DFT results

Compound  Symmetry  Functional  Atomic volume [Å³ per atom]
tetragonal BaSr3Ta4Ir4  I4mm  PBEsol  25.2
monoclinic Sc5SiSeS3  Cm  HSE06  18.6
monoclinic Mo2S2SeTe  Pm  MACE-MPA-0+D3(BJ) (machine-learned potential)  20.1
CaCl2-type platinum dioxide  -  r2SCAN  10.7
tetragonal Rh4Cu5  I4/mmm  LDA  12.2
trigonal MgCdCuZn3O6  P3  PBEsol  12.4
cubic Hf3ZrPd4Cu4In4  P-43m  PBEsol  16.6
monoclinic BaCu2InSeS3  Cm  r2SCAN  23.1
monoclinic Pd4CuSn  C2/m  MACE-MPA-0 (machine-learned potential)  15.7
monoclinic TiV5  P2/m  SOGGA  13.5
tetragonal Ti2PdCu2  P4/nmm  PET-MAD-S 1.6 (machine-learned potential)  14.2
rhombohedral Co2Cu5  R-3m  MEAM (force field)  11.6